Simulation summary

When the [Cr(NH2OH)(OH)(H2O)4]2+ cation in aqueous media (octahedral, quartet, ligand bound by 1 O on N, protonated at amine N; ligand, in any protonation state: hydroxylamine) is calculated with ωB97M-V/SMD//B3LYP-D4 with no outer waters, the Wiberg bond order from Cr to the ligand's O on N is 0.52, the Wiberg index for the chromium–hydroxide bond is 0.63, the lowest Wiberg index between chromium and an aqua ligand is 0.26 and the maximum Cr–OH₂ Wiberg bond index is 0.32.